First-principles data

amorphous InGaO_x (In/Ga = 1/2), Ga atom (neighbours O at 1.80, 1.87 and 1.96 Å; nearest metal Ga at 2.86 Å; 4.01 Å from the defect) with the most spin in its sphere at an O vacancy holding one H (charge 0; as H on metal; the missing O was bonded to 2 In and 2 Ga; nearest metals Ga at 1.7 Å, Ga at 2.3 Å, In at 2.4 Å, In at 2.6 Å and Ga at 3.6 Å) by r2SCAN (remark: not checked against measurements; a learned potential made the glass; it may ionize in a larger cell; this method's Ga and In couplings were 30 to 70% too small in two measured radicals; the isotropic part lacks core polarization; this form is never the stable one in HSE06) → isotropic hyperfine coupling a_iso of gallium-69 3005 MHz, smallest-magnitude principal component of the ⁶⁹Ga HFC tensor 2943 MHz, ⁶⁹Ga hyperfine principal value (intermediate in magnitude) 2946 MHz, principal ⁶⁹Ga hyperfine coupling constant of largest magnitude 3127 MHz
adsorbed N2H4 on Rh(100) by detailed balance with unit sticking on optB88-vdW//rev-vdW-DF2 (remark: the same calculation in rev-vdW-DF2 missed its lab check on binding energies) → desorption rate constant at 200 °C, log10(k/s⁻¹) 0.3, desorption rate constant at 300 °C, log10(k/s⁻¹) 3.2, desorption rate constant at 400 °C, log10(k/s⁻¹) 5.2
rutile germania (P4_2/mnm, #136), N at the O position paired with As at the Ge position, minimum-energy configuration at every charge state by DD-r2SCAN (remark: not checked against measurements) → Ω_rel at q = 0 0.6 Å³, rate of change of formation energy with (001) in-plane biaxial tensile strain at charge 0 -21 meV/%, ∂E_form/∂ε for [100] uniaxial loading with free lateral relaxation, tensile strain positive, charge 0 -6 meV/%
the gas-phase oxidative addition Ru(PhEt) + H2S → RuH(PhEt)(SH), PhEt: ethylbenzene by ωB97M-V//ωB97X-D3(BJ) (ωB97X-V for some structures) → Eckart transmission coefficient κ at 100 °C (highest TS, triplet pathway) 1, Eckart transmission coefficient κ at 200 °C (highest TS, triplet pathway) 1, Eckart transmission coefficient κ at 300 °C (highest TS, triplet pathway) 1, Eckart transmission coefficient κ at 400 °C (highest TS, triplet pathway) 1
the reaction MoCl4* → MoCl3* + Cl* on Si-terminated Mo3Si(110) precovered with 7.4 CH3 per nm², 1.35 nm² cell by optB88-vdW//rev-vdW-DF2 (remark: the same calculation in rev-vdW-DF2 missed its lab check on clean surfaces' barriers; the layer has a lower arrangement that the search missed; the layer rearranges into a higher form than its reference, and a lower one may exist) → barrier height from the adsorbed reactant to the transition state 1.46 eV, saddle-point energy with respect to the gaseous reactant 0.98 eV
Cu substitution for Si at the (114)[1-10] symmetric tilt GB in C11b-type MoSi2, one solute per 0.81 nm² of boundary area by r2SCAN (remark: not checked against measurements; the host has moments that may be an artifact; the fracture surfaces are metastable) → free-surface minus interface segregation energy per solute atom (Rice-Wang, negative = embrittling), with the most stable site on either fracture surface 0.74 eV, segregation-induced change in ideal work of fracture per unit area, solute at its most stable site on either fracture surface 0.15 J m-2, free surface segregation energy E_seg (bulk MoSi2 substitutional reference, solute in its lowest-energy site on either fracture surface, exothermic negative) -0.59 eV
Sn at the Rh(111)/β-Si3N4(0001) coincidence interface, one impurity atom per 1.56 nm², near-coincidence match of 25:3 surface cells, in-plane rotation 30°, misfit accommodated by straining Si3N4 2% and 2% by r2SCAN (remark: not checked against measurements; an idealized interface, with no sites tried inside the Si3N4) → E_seg at the most favorable segregation site, relative to a substitutional site in bulk Rh (negative if bound) -0.56 eV
gaseous HfEt(NMe2)2, name: bis(dimethylamido)(ethyl)hafnium by G0W0@ωB97X-D3(BJ)//ωB97X-D3(BJ) (remark: not checked against measurements) → negative of the energy of occupied level 19 relative to vacuum, counted from the highest, degenerate levels grouped 19.8 eV, negative of the energy of occupied level 20 relative to vacuum, counted from the highest, degenerate levels grouped 22.8 eV, negative of the energy of occupied level 21 relative to vacuum, counted from the highest, degenerate levels grouped 23.3 eV, negative of the energy of occupied level 22 relative to vacuum, counted from the highest, degenerate levels grouped 27.0 eV, negative of the energy of occupied level 23 relative to vacuum, counted from the highest, degenerate levels grouped 39.1 eV, negative of the energy of occupied level 24 relative to vacuum, counted from the highest, degenerate levels grouped 39.4 eV
capacitor at V = 0 (film: wurtzite Al0.67Sc0.33N (0001), both electrodes: TiN (111) with Ti termination), 8 cation planes thick, ordered alloy with zigzag chains of the rarer cation, rock-salt TiN strained to fit the film, abrupt single-domain model, with Sc in place of all the outermost cations at its top interface by PBEsol on r2SCAN+rVV10 geometries (remark: not checked against measurements; the electrode is strained by up to 5.6%; carriers spilled into the film in r2SCAN+rVV10, so barriers and fields reflect a pinned band edge, not the interface) → interface-averaged electron Schottky barrier in the up-polarized state minus that in the down-polarized state 0.27 eV
Ta2C (P-3m1), Cl trapped at a vacancy of Ta, Cl next to 3 Ta and 3 C by r2SCAN+rVV10 on rescaled r2SCAN geometries (remark: not checked against measurements; the lowest interstitial has a host atom off its site, which may take a high barrier to reach; in the undisturbed crystal it would dissolve less, bind to vacancies more strongly and perhaps move faster) → binding energy E_b between the vacancy and the Cl interstitial (zero-point vibrations omitted, positive if binding is favourable) 6.07 eV, E_b(Cl–vacancy) for interstitial Cl (positive = bound, incl. r²SCAN ZPE) 6.08 eV
monoclinic HfO2 (P21/c), Mg on Hf's site next to Si on Hf's site, charge -1, spin 1/2, about C1 symmetry, nucleus: Hf with 7 O at 2.03 to 2.33 Å, 3.51 Å from the atom with the most spin by r2SCAN on HSE06 geometries (remark: this charge is never the stable one; the isotropic part lacks core polarization) → Hf-177 isotropic HFCC -11.1 MHz, ¹⁷⁷Hf anisotropic hyperfine parameter b (A∥ = a + 2b) 0.65 MHz
cadmium telluride (CdTe), Cl at the Te position paired with Ag at the Cd position, charge 0, atom: Te with 1 Ag at 2.71 Å and 3 Cd at 2.80 to 2.82 Å, 2.7 Å from the defect by r2SCAN ΔSCF (remark: such values missed their lab check, which had only other elements) → Te 3d core-level shift (CLS) referenced to the ideal bulk crystal -0.19 eV, initial-state contribution to the Te 3d core-level shift relative to the perfect crystal -0.21 eV, ΔE_B(Te 3d) due to final-state effects (vs. the pristine host) 0.02 eV
breakup of surface-bound HCOOH into adsorbed HCO and OH fragments on the (0001) face of ruthenium already carrying 4.9 C2H5 per square nanometer, A = 1.02 nm² by RPBE//rev-vdW-DF2 (remark: not checked against measurements; the layer has a lower arrangement that the search missed; the search may have missed a lower arrangement of the layer) → surface reaction energy ΔE, each adsorbate in its own cell 0.01 eV
an intermediate of the gas-phase ligand exchange InCl3 + BBr3 → InBrCl2 + BBr2Cl, singlet, with both the old and the new bonds by ωB97X-D3(BJ) → B–Cl separation for the bond created by the reaction 1.93 Å, MBO(B–Cl) for the bond formed during the reaction 0.89
first transition state in the aqueous cleavage of the Ge-O bond of Ge(GeH3)2(OH)-OGeH3 (a cluster model of germanium's native oxide) by F⁻, 3 further explicit waters, etchant at 1 mol/L, associative path; at this point: Ge-F forms by B3LYP-D4/C-PCM → Ge–O distance to the leaving group 1.843 Å, modulus of the imaginary frequency ω_i 52 1/cm, bond-forming Ge–F distance 2.579 Å, angle between the forming bond and the leaving-group bond 167 degrees
4H-SiC(0001) with 1 ML of OH atop the surface Si atoms, band of the bend of OH bonded to Mo and Si (the lower in wavenumber of 2 such; one mode per cell) at the reacting site after the step O-H* + MoO2Cl2 → O-MoO2Cl* + HCl, simulation cell of 1.0 nm² by PBEsol (remark: an idealized termination; the product may have lower forms) → ω_harm 1003 1/cm